Calculated properties

According to PBEsol, Mn₂Bi (P4/nmm, #129) (remark: not the ground state) has a lowest optical-branch frequency at the BZ center (negative for an imaginary mode) of 72.43 cm-1.

At the PET-OMat-S (machine-learned potential) level, Ga₂Al₂P₃Sb (R3m, #160) shows a lowest optical-branch frequency at the BZ center (negative for an imaginary mode) of 51.65 cm-1, a mean κ_lat (T = 300 K) of 14.78 W/mK, a phonon thermal conductivity κ_ph in the plane normal to c at room temperature of 17.95 W/mK and an isotropic average of the lattice thermal conductivity tensor at room temperature in the absence of isotopic disorder of 15.08 W/mK.

According to HSEsol, ZrPtRuZn (F4̄3m, #216) has a lowest optical-branch frequency at the BZ center (negative for an imaginary mode) of 167.3 cm-1.

According to PBEsol, ScInN₂ (P3m1, #156) has a lowest optical-branch frequency at the BZ center (negative for an imaginary mode) of 121.7 cm-1, a relative permittivity ε_r (electronic contribution, averaged over directions) of 6.918 and an orientationally averaged refractive index in the long-wavelength limit of 2.630.

At the PBEsol level, HgSn₂ZnSe₄ (C2/m, #12) shows a lowest optical-branch frequency at the BZ center (negative for an imaginary mode) of 43.93 cm-1.

According to SevenNet-0 (machine-learned potential), WFe₃Si₂ (P4/mmm, #123) (-0.75% uniaxial strain along [100]) has a lowest optical-branch frequency at the BZ center (negative for an imaginary mode) of 97.84 cm-1.

At the r²SCAN level, CaCuAs (P6₃/mmc, #194) shows a lowest optical-branch frequency at the BZ center (negative for an imaginary mode) of 82.33 cm-1.

At the PET-OMat-S (machine-learned potential) level, RhAg2 (I4/mmm) shows a lowest optical-branch frequency at the BZ center (negative for an imaginary mode) of 94.01 cm-1.

At the LDA level, InMgF₃ (Pm3̄m, #221) shows a lowest optical-branch frequency at the BZ center (negative for an imaginary mode) of 62.08 cm-1.

At the LDA level, tin sesquiselenide (R3̄m, #166) shows a lowest optical-branch frequency at the BZ center (negative for an imaginary mode) of 55.46 cm-1.

At the r²SCAN level, niobium monoxide (Pm3̄m, #221) (+1% biaxial strain in the (110) plane) shows a lowest optical-branch frequency at the BZ center (negative for an imaginary mode) of 117.3 cm-1.

At the r²SCAN level, Ba₂HFCl₂ (P4̄m2, #115) (on the lattice of Sr2HFCl2) shows a lowest optical-branch frequency at the BZ center (negative for an imaginary mode) of 88.06 cm-1, a relative permittivity ε_r (electronic contribution, averaged over directions) of 3.439, an orientationally averaged refractive index in the long-wavelength limit of 1.854 and a linear birefringence (e-ray index minus o-ray index) of 0.001.

At the r²SCAN level, Na₂NiO₂ (R3̄m, #166) (on the lattice of Ag2NiO2) shows a lowest optical-branch frequency at the BZ center (negative for an imaginary mode) of 112.3 cm-1.

At the r²SCAN level, PbSc2HfO6 (R3) shows a lowest optical-branch frequency at the BZ center (negative for an imaginary mode) of 81.19 cm-1.

According to PBEsol, Pb₃Sn₃S₄Se₂ (P3m1, #156) has a lowest optical-branch frequency at the BZ center (negative for an imaginary mode) of 30.51 cm-1.

According to r²SCAN, CdZn₃S₃Se (R3m, #160) has a lowest optical-branch frequency at the BZ center (negative for an imaginary mode) of 41.57 cm-1, a relative permittivity ε_r (electronic contribution, averaged over directions) of 5.682 and an orientationally averaged refractive index in the long-wavelength limit of 2.384.

At the HSE03 level, LaZnPO (R3̄m, #166) (-1.5% uniaxial strain along [11-20]) shows a lowest optical-branch frequency at the BZ center (negative for an imaginary mode) of 77.87 cm-1.

According to r²SCAN, Sr₂Co₃Ge (R3̄m, #166) (remark: doubtful: it relaxed to a cell whose proportions differ from the given one's by over 8%) has a lowest optical-branch frequency at the BZ center (negative for an imaginary mode) of 55.83 cm-1.

According to r²SCAN, chalcopyrite silver aluminum telluride has a lowest optical-branch frequency at the BZ center (negative for an imaginary mode) of 31.83 cm-1, a relative permittivity ε_r (electronic contribution, averaged over directions) of 7.582 and an orientationally averaged refractive index in the long-wavelength limit of 2.754.

According to PET-MAD-S 1.6+D3(BJ) (machine-learned potential), TaRuBi (F4̄3m, #216) has a lowest optical-branch frequency at the BZ center (negative for an imaginary mode) of 147.3 cm-1.

At the PET-MAD-S 1.6 (machine-learned potential) level, Cu2CdSnTe4 (I-42m) (+0.75% uniaxial strain along [100]) shows a lowest optical-branch frequency at the BZ center (negative for an imaginary mode) of 45.78 cm-1.

At the PBEsol level, Cd3ZnO4 (P-43m) (-1% biaxial strain in the (110) plane) shows a lowest optical-branch frequency at the BZ center (negative for an imaginary mode) of 70.41 cm-1.

At the HSE06 level, NiAs-type SnCu shows a lowest optical-branch frequency at the BZ center (negative for an imaginary mode) of 100.5 cm-1.

At the HSE06 level, LiO (P42/mnm) (+0.8% uniaxial strain along [100]) shows a lowest optical-branch frequency at the BZ center (negative for an imaginary mode) of 136.5 cm-1.